When layered hexagonal (held flat) ZnO with Be on 8.33% of the cation sites (clamped to the wurtzite phase's (0001) plane at -3% biaxial strain, one quasi-random Zn44Be4O48 cell) is calculated with PBEsol (remark: not checked against measurements), the energy above the wurtzite film is 324.6 meV per formula unit.
When (Zn, Hf) co-doped layered hexagonal AlN with 8.33% Zn and 8.33% Hf on the cation sites, layers held flat (clamped to the wurtzite phase's (0001) plane at -3% biaxial strain, one quasi-random Al40Zn4Hf4N48 cell) is calculated with LDA (remark: not checked against measurements), the energy above the wurtzite film is 571.8 meV per formula unit.